PBEsol gives Cu5 In1 P1 (P4/mmm) a density of states within about 0.2 eV of the Fermi level of 0.275 states/eV per atom, a shear modulus (Hill average) of 47.45 GPa, a Young's modulus (Hill average) of 127.4 GPa, an elastic constant C11 of 204.9 GPa, an elastic constant C12 of 90.64 GPa and an elastic constant C13 of 108.8 GPa. r2SCAN predicts that fergusonite LuTaO4 (C2/c) (remark: without LO-TO splitting) has a top optical phonon of 826 cm-1. MACE-MPA-0 (machine-learned potential) gives Au1 In1 Pd2 Sn1 (P3m1) an energy of formation of -0.40 eV/atom. HSE12s predicts that Cs1 P1 Rb2 (Fm-3m) has a volume of 37.3 Å³/atom. r2SCAN gives Cd1 Ga1 Zr4 (I422) a volume of 21.4 Å³/atom. r2SCAN predicts that Ge1 H6 K2 Si1 (Pm) has a theoretical band gap of 2.43 eV. PBEsol gives In2CH2 (P-3m1) a lowest optical phonon at the zone centre (negative if imaginary) of 105.8 cm⁻¹. r2SCAN predicts that C4 V3 W1 (P-6m2) (on the lattice of WMo3C4) has a density of states within about 0.2 eV of the Fermi level of 0.861 states/eV per atom.